Calculated properties

crystal, space group, case, functional, E_surf [J m⁻²]
Ag3Zn4Al4, P-1, "(100) surface, 4.7 Å film", r2SCAN meta-GGA, 0.96
AsNi5Zn2, "I4/mmm, tetragonal", "(100) surface plane, 3.6 Å film", r2SCAN meta-GGA, 1.75
Au3CuMg4, "R-3m, rhombohedral", "(11-20) surface plane, 9.1 Å film", r2SCAN meta-GGA, 0.95
GeNi2Zn2, "P-3m1, trigonal", "(10-10) surface plane, 13.6 Å film", GGA-PBEsol, 1.81